{"formula": "Y2Ru3Ge5", "sg": "P4/mnc", "xc": "r²SCAN", "crystal density [g/cm3]": 8.12, "energy relative to the most stable decomposition products [meV/atom]": 9, "crystal binding energy relative to isolated atoms [eV per atom]": 5.32, "total DOS at the Fermi energy [per eV per atom]": 0.29}
{"formula": "FeCo3Si8", "sg": "Pm-3m", "xc": "r²SCAN", "crystal density [g/cm3]": 5.03, "crystal binding energy relative to isolated atoms [eV per atom]": 5.00, "total DOS at the Fermi energy [per eV per atom]": 0.495}